Simulation summary

* orthorhombic ScSi (010)/tetragonal InGaAs₂ (100) [zincblende (110)]: r2SCAN+rVV10 (remark: this method failed a lab check: work of separation) work of separation 1.40 J/m²
* hexagonal Ta₂GaC (0001)/cubic MgS (100): r2SCAN+rVV10 (remark: this method failed a lab check: work of separation) work of separation 1.61 J/m²
* cubic CoGa (111)/InSe (0001) (P6̄m2): r2SCAN+rVV10 (remark: this method failed a lab check: work of separation) work of separation 1.40 J/m²
* Au (001)/paratellurite-structured TeO₂ (101) interface: r2SCAN+rVV10 (remark: this method failed a lab check: a work of adhesion's change between two substrates) work of separation 0.60 J/m², work of adhesion (at most twice the metal's surface energy) 0.60 J/m², contact angle 125 degrees
* Cu (001)/B-ended aluminium diboride-structured ScB₂ (0001) interface: r2SCAN+rVV10 work of separation 4.24 J/m², work of adhesion (at most twice the metal's surface energy) 4.04 J/m², contact angle 0 degrees, spacing 1.76 Å
* hexagonal Zr (0001)/zircon-type NbBO₄ (100): r2SCAN+rVV10 (remark: this method failed a lab check: work of separation) work of separation 3.61 J/m²
* orthorhombic Ni₃B (011)/orthorhombic Sr₂Si (001): r2SCAN+rVV10 (remark: this method failed a lab check: work of separation) work of separation 2.66 J/m²
* cubic TiPtSn (110)/cubic InP (110): r2SCAN+rVV10 work of separation 2.27 J/m², shortest distance across 2.58 Å, interface dipole 0.47 eV
* C15 ZrW₂ (111)/fcc Pd (111): r2SCAN+rVV10 work of separation 5.68 J/m², shortest distance across 2.64 Å, contact potential -0.39 eV
* monoclinic SrBi₂O₄ (100)/rhombohedral B₆P (101̄1): r2SCAN+rVV10 work of separation 1.12 J/m², shortest distance across 1.41 Å, interface dipole -2.98 eV
* bilayer SrCl2(H2O)2: r2SCAN+rVV10 work of separation 0.574 J/m², shear stiffness 32.1 GPa/nm, gap between the layers' outermost nuclei 1.409 Å
* Ta (110)/Mn5Si3-structured Ti₅Si₃ (101̄0) interface: r2SCAN+rVV10 work of separation 4.37 J/m², work of adhesion (at most twice the metal's surface energy) 4.37 J/m², contact angle 58 degrees, spacing 1.97 Å